DFT results

When an Au substitutional on Zr in monoclinic zirconium dioxide [P2₁/c] (charge-state-specific ground-state geometry) is calculated with r²SCAN (remark: not checked against measurements), the relaxation volume (charge -1, Fermi level at the valence band top) is 3.4 Å³, the relaxation volume (charge -1, Fermi level at the conduction band bottom) is 3.3 Å³, the slope of the formation energy with tensile biaxial strain in the (001) plane (charge -1, Fermi level at the valence band top) is -139 meV/% and the slope of the formation energy with tensile strain under uniaxial stress along [100] (charge -1, Fermi level at the valence band top) is -18 meV/%.

We ran r²SCAN on a N substitutional on O in zinc(II) oxide (charge-state-specific ground-state geometry) (remark: not checked against measurements) and found that its relaxation volume (charge -1, Fermi level at the valence band top) is 0.1 Å³, its relaxation volume (charge -1, Fermi level at the conduction band bottom) is -1.5 Å³, its slope of the formation energy with tensile biaxial strain in the (001) plane (charge -1, Fermi level at the valence band top) is 11 meV/% and its slope of the formation energy with tensile strain under uniaxial stress along [100] (charge -1, Fermi level at the valence band top) is 3 meV/%.

When interstitial Co in zinc-blende GeSi (ordered alloy, lowest-energy configuration for each charge state) is calculated with r²SCAN (remark: the spin is unsure; not checked against measurements), the relaxation volume (charge 0) is 4.3 Å³, the slope of the formation energy with tensile biaxial strain in the (001) plane (charge 0) is -29 meV/% and the slope of the formation energy with tensile strain under uniaxial stress along [110] (charge 0) is -14 meV/%.

When a Nb substitutional on Co in cubic cobalt monosilicide [P2₁3] is calculated with r²SCAN (remark: it's magnetic in only some functionals), the relaxation volume (216-site supercell) is 14.6 Å³, the distance from the defect atom to the nearest Si atom is 2.40 Å, the Bader charge of the Nb defect atom is 0.81 e and the local magnetic moment of the Nb defect atom along the cell's is 0.50 μB.

When interstitial Ti in silicon (charge-state-specific ground-state geometry) is calculated with HSE06, the relaxation volume (charge +1, Fermi level at the valence band top) is 8.8 Å³, the relaxation volume (charge +1, Fermi level at the conduction band bottom) is 6.0 Å³, the slope of the formation energy with tensile biaxial strain in the (001) plane (charge +1, Fermi level at the valence band top) is -68 meV/% and the slope of the formation energy with tensile strain under uniaxial stress along [110] (charge +1, Fermi level at the valence band top) is -32 meV/%.

When a Ga substitutional on Si in orthorhombic titanium disilicide [Fddd] (a < b < c axis setting) is calculated with r²SCAN, the relaxation volume (192-site supercell) is 3.7 Å³, the distance from the defect atom to the nearest Si atom is 2.56 Å and the Bader charge of the Ga defect atom is -0.29 e.

We ran HSE06 on Al on Zr's site next to interstitial H in HfZrO4 [Pc] (an ordered alloy, in its lowest form at each charge) (remark: not checked against measurements) and found that its relaxation volume (charge 0) is -0.9 Å³, its slope of the formation energy with tensile biaxial strain in the (001) plane (charge 0) is 34 meV/% and its slope of the formation energy with tensile strain under uniaxial stress along [100] (charge 0) is -58 meV/%.

When substitutional Nb in tungsten is calculated with PBEsol (remark: this method missed its lab check), the relaxation volume is 1.5 Å³, the slope of the formation energy with tensile biaxial strain in the (110) plane is -35 meV/% and the slope of the formation energy with tensile strain under uniaxial stress along [100] is -13 meV/%.

When the Ge-H pair (Ge_Al–Hᵢ) in α-aluminum oxide (charge-state-specific ground-state geometry) is calculated with DD-r²SCAN (remark: not checked against measurements), the relaxation volume (charge -2, Fermi level at the valence band top) is 18.4 Å³, the relaxation volume (charge -2, Fermi level at the conduction band bottom) is 2.3 Å³, the slope of the formation energy with tensile biaxial strain in the (001) plane (charge -2, Fermi level at the valence band top) is -720 meV/% and the slope of the formation energy with tensile strain under uniaxial stress along [100] (charge -2, Fermi level at the valence band top) is -254 meV/%.

When Sb on Al's site in Al [Fm-3m] is calculated with r²SCAN (remark: the same calculation in PBEsol missed its lab check), the relaxation volume is 12.1 Å³, the slope of the formation energy with tensile biaxial strain in the (111) plane is -83 meV/% and the slope of the formation energy with tensile strain under uniaxial stress along [100] is -24 meV/%.

When a Cl substitutional on Si in cubic ruthenium monosilicide [Pm3̄m] is calculated with r²SCAN, the relaxation volume (216-site supercell) is 5.0 Å³, the distance from the defect atom to the nearest Ru atom is 2.64 Å and the Bader charge of the Cl defect atom is -0.58 e.

We ran r²SCAN on interstitial N in trigonal intermetallic Ni₂Al₃ [P3̄m1] and found that its relaxation volume (180-site supercell) is 7.1 Å³, its distance from the defect atom to the nearest Al atom is 1.86 Å and its Bader charge of the N defect atom is -2.33 e.